Simulation summary

According to r2SCAN, CsAg2VSe3S [P1] has a ρ_calc of 4.26 g/cc, an energy relative to the most stable decomposition products of 12 meV atom⁻¹ and a cohesive energy (E_coh) of 3.47 eV per atom.
According to r2SCAN+rVV10, HgSn9Se18 [C2/m] has a ρ_calc of 5.92 g/cc, an energy relative to the most stable decomposition products of 25 meV atom⁻¹, a cohesive energy (E_coh) of 3.28 eV per atom and a DOS(EF) of 0.19 per eV per atom.
At the r2SCAN+U level, O7Sc2V2 [#227] shows a ρ_calc of 4.43 g/cc and an energy relative to the most stable decomposition products of 56 meV atom⁻¹.
At the r2SCAN+U level, Ag7F48GdInMn7 [#1] shows a ρ_calc of 4.57 g/cc.
At the r2SCAN level, C3Ca2O3Zr4 [#11] shows a ρ_calc of 5.58 g/cc, an energy relative to the most stable decomposition products of 36 meV atom⁻¹, a cohesive energy (E_coh) of 6.91 eV per atom and a DOS(EF) of 0.09 per eV per atom.
According to r2SCAN+rVV10, Cl38FHK8PbSn7Sr8 [#1] has a ρ_calc of 3.38 g/cc, an energy relative to the most stable decomposition products of 33 meV atom⁻¹ and a cohesive energy (E_coh) of 3.75 eV per atom.
At the r2SCAN+rVV10 level, CsAgHfSe2S [Pnma] shows a ρ_calc of 6.33 g/cc, an energy relative to the most stable decomposition products of 61 meV atom⁻¹ and a cohesive energy (E_coh) of 4.46 eV per atom.
According to r2SCAN, KLa2NaO8V2 [#129] has a ρ_calc of 5.08 g/cc, an energy relative to the most stable decomposition products of 38 meV atom⁻¹ and a cohesive energy (E_coh) of 5.95 eV per atom.
At the r2SCAN level, ThSi2-type BaGe2 [#141] shows a ρ_calc of 5.55 g/cc, an energy relative to the most stable decomposition products of 49 meV atom⁻¹, a cohesive energy (E_coh) of 3.85 eV per atom and a DOS(EF) of 0.37 per eV per atom. Experiment gives it a density of 5.6 g/cm³ (alpha-ThSi2 type, high-pressure phase, measured density).
At the r2SCAN level, ordered Hf0.5Ti0.5N [#194] shows a ρ_calc of 9.88 g/cc, an energy relative to the most stable decomposition products of 51 meV atom⁻¹, a cohesive energy (E_coh) of 7.03 eV per atom and a DOS(EF) of 0.03 per eV per atom.
According to r2SCAN, BMoNb3S4 [#140] has a ρ_calc of 3.25 g/cc, an energy relative to the most stable decomposition products of 168 meV atom⁻¹, a cohesive energy (E_coh) of 5.74 eV per atom and a DOS(EF) of 0.34 per eV per atom.
At the r2SCAN+U level, Li4Ni5O12 [C2/c] shows a ρ_calc of 4.50 g/cc and an energy relative to the most stable decomposition products of 44 meV atom⁻¹.
According to r2SCAN+U, Sr3Fe2MoO9 [C2/m] has a ρ_calc of 5.56 g/cc and an energy relative to the most stable decomposition products of 1 meV atom⁻¹.
At the r2SCAN+rVV10 level, Nb3V5O20 [P4] shows a ρ_calc of 4.05 g/cc, an energy relative to the most stable decomposition products of 10 meV atom⁻¹ and a cohesive energy (E_coh) of 6.31 eV per atom.
According to r2SCAN, BaZr6Pb [Cmcm] has a ρ_calc of 6.74 g/cc, an energy relative to the most stable decomposition products of 75 meV atom⁻¹, a cohesive energy (E_coh) of 5.00 eV per atom and a DOS(EF) of 1.07 per eV per atom.
At the r2SCAN level, LaNi2 [#194] shows a ρ_calc of 8.65 g/cc, an energy relative to the most stable decomposition products of 46 meV atom⁻¹, a cohesive energy (E_coh) of 4.64 eV per atom and a DOS(EF) of 0.62 per eV per atom.
According to r2SCAN, Ta3Pt3WSe6S8 [P312] has a ρ_calc of 7.24 g/cc, an energy relative to the most stable decomposition products of 15 meV atom⁻¹, a cohesive energy (E_coh) of 4.98 eV per atom and a DOS(EF) of 0.38 per eV per atom.
At the r2SCAN level, F2Ga [#62] shows a ρ_calc of 4.06 g/cc, an energy relative to the most stable decomposition products of 99 meV atom⁻¹ and a cohesive energy (E_coh) of 3.97 eV per atom.
At the r2SCAN level, Ga2P2SZn [#31] shows a ρ_calc of 4.12 g/cc, an energy relative to the most stable decomposition products of 19 meV atom⁻¹ and a cohesive energy (E_coh) of 3.47 eV per atom.
At the r2SCAN level, In4Mo3Pd25 [#225] shows a ρ_calc of 11.42 g/cc, an energy relative to the most stable decomposition products of 40 meV atom⁻¹, a cohesive energy (E_coh) of 4.29 eV per atom and a DOS(EF) of 0.67 per eV per atom.
According to r2SCAN, Nb4O11 [#5] has a ρ_calc of 5.18 g/cc, an energy relative to the most stable decomposition products of 122 meV atom⁻¹ and a cohesive energy (E_coh) of 6.38 eV per atom.
According to r2SCAN, Ir8Lu5Sc5Si20 [#38] has a ρ_calc of 8.33 g/cc, an energy relative to the most stable decomposition products of 19 meV atom⁻¹, a cohesive energy (E_coh) of 5.94 eV per atom and a DOS(EF) of 0.36 per eV per atom.
According to r2SCAN+rVV10, In2MgTe4 [#82] has a ρ_calc of 5.15 g/cc, an energy relative to the most stable decomposition products of -11 meV atom⁻¹ and a cohesive energy (E_coh) of 3.05 eV per atom. As measured, In2MgTe4 (β-Cu2HgI4 type, I-42m) has a density of 5.39 g/cm³.
At the r2SCAN level, Cu2SbS [P-3m1] shows a ρ_calc of 6.03 g/cc, an energy relative to the most stable decomposition products of 203 meV atom⁻¹, a cohesive energy (E_coh) of 3.29 eV per atom and a DOS(EF) of 0.66 per eV per atom.